{"compound": "amorphous In-Ga-O with In:Ga = 1:2", "system": "Ga atom (bonded to 4 O; to 5 O without the defect; 2.79 Å from the defect) at an O vacancy (charge 0; the missing O was bonded to 1 In and 2 Ga; nearest metals In at 1.7 Å, Ga at 1.8 Å, Ga at 2.8 Å, Ga at 3.1 Å and In at 3.3 Å)", "method": "HSE06 on r2SCAN geometries", "remark": "such values missed their lab check; a learned potential made the glass; includes a lasting rearrangement of the glass", "gallium-71 quadrupolar coupling C_Q [MHz]": -33.4}
{"compound": "amorphous InGaZnO_x (In/Ga/Zn molar ratio 2/3/1)", "system": "Ga atom (bonded to 5 O; 3.64 Å from the defect) at an O vacancy (charge 0; the missing O was bonded to 1 In, 2 Ga and 1 Zn; nearest metals In at 1.6 Å, Ga at 1.7 Å, Ga at 2.3 Å, Zn at 2.8 Å and Ga at 3.4 Å)", "method": "HSE06 on r2SCAN geometries", "remark": "such values missed their lab check; a learned potential made the glass", "gallium-71 quadrupolar coupling C_Q [MHz]": 10.0}